Calculated properties

SrPd4Ag in F-43m, neutral Pd vacancy (V_{Pd}), 24 atoms per supercell by r²SCAN → mean radial displacement of the defect's first coordination shell (positive outward) 0.009 Å, maximum change in position of a host atom 0.136 Å
MgHgZnSe3 in P3m1, neutral Hg on the Se site (Hg_{Se}) (next to 1 Mg and 3 Zn), 24 atoms per supercell by r²SCAN → mean radial displacement of the defect's first coordination shell (positive outward) 0.149 Å, maximum change in position of a host atom 0.213 Å
CuMnFe4O8 in F-43m, neutral Cu on the Fe site (Cu_{Fe}), 28 atoms per supercell by r²SCAN (remark: doubtful) → mean radial displacement of the defect's first coordination shell (positive outward) 0.012 Å, maximum change in position of a host atom 0.047 Å
Ir3NiSi2 in P-4m2, neutral Ir vacancy (V_{Ir}) (site 3 of 3), 24 atoms per supercell by r²SCAN → mean radial displacement of the defect's first coordination shell (positive outward) 0.025 Å, maximum change in position of a host atom 0.090 Å
Pd8InAl2 in P-1, neutral Pd vacancy (V_{Pd}) (next to 3 Al, 1 In and 9 Pd), 33 atoms per supercell by r²SCAN → mean radial displacement of the defect's first coordination shell (positive outward) -0.028 Å, maximum change in position of a host atom 0.166 Å
Al5P2AsSb2 in Imm2, neutral As-on-Sb antisite, 70-atom cell by HSE → mean radial displacement of the defect's first coordination shell (positive outward) -0.143 Å, maximum change in position of a host atom 0.149 Å
CaPt2Ga2 in P4/nmm, neutral Pt-on-Ca antisite, 30-atom cell by r²SCAN → mean radial displacement of the defect's first coordination shell (positive outward) -0.032 Å, maximum change in position of a host atom 0.134 Å
Rb2KTeH in P4/mmm, neutral Te vacancy, 40-atom cell by r²SCAN → mean radial displacement of the defect's first coordination shell (positive outward) 0.068 Å, maximum change in position of a host atom 0.157 Å
Y2IrNiB2N2 in P-4m2, neutral Ir vacancy, 32-atom cell by r²SCAN → mean radial displacement of the defect's first coordination shell (positive outward) 0.102 Å, maximum change in position of a host atom 0.113 Å
Mn3GaVSe8 in R3m, neutral Se vacancy (Vac_{Se}) (next to 1 Ga and 3 Mn), 26 atoms per supercell by r²SCAN → mean radial displacement of the defect's first coordination shell (positive outward) -0.028 Å, maximum change in position of a host atom 0.504 Å
Sc3S4 in I4/mmm, neutral Sc vacancy (site 2 of 2), 35-atom cell by r²SCAN → mean radial displacement of the defect's first coordination shell (positive outward) 0.057 Å, maximum change in position of a host atom 0.110 Å
B4PAs2Sb in Pmm2, neutral B vacancy (next to 2 As and 2 P), 64-atom cell by r²SCAN → mean radial displacement of the defect's first coordination shell (positive outward) 0.042 Å, maximum change in position of a host atom 0.142 Å